Simulation summary

1. diamond cubic silicon (space group Fd3̄m, no. 227), H–Ag defect pair (Hᵢ–Ag_Si), charge +1, spin 1/2, about C1 symmetry, nucleus: Si with 4 Si at 2.36 to 2.37 Å, 3.76 Å from the atom with the most spin: DD-PBE0 on HSE06 geometries (remark: the isotropic part lacks core polarization) isotropic ²⁹Si hyperfine coupling a -16.8 MHz, axial ²⁹Si hyperfine coupling b (A∥ = a + 2b) -4.38 MHz